Calculated properties

Hf4ZrSe10, two-dimensional crystal, ε_biax = +0.75% in plane by optPBE-vdW -> conduction band minimum below the vacuum level 5.10 eV
neptunium triiodide, two-dimensional crystal by hybrid DFT (HSE06) -> conduction band minimum below the vacuum level 3.64 eV
HfSn2Se6, two-dimensional crystal, keeping the HfSn2S6 lattice by DFT (r2SCAN) -> conduction band minimum below the vacuum level 5.27 eV
tin monoxide, two-dimensional crystal by DFT (LDA) -> conduction band minimum below the vacuum level 2.78 eV